Calculated properties

PBE gives ordered Hf₀.₅Ti₀.₅O₂ (Pc, #7) an average bond length from Ti to its 5 closest atoms of 1.948 Å.
r²SCAN predicts that O₉Pb₃Ti₂Zr (Pm, #6) has an average bond length from Ti to its 5 closest atoms of 1.950 Å.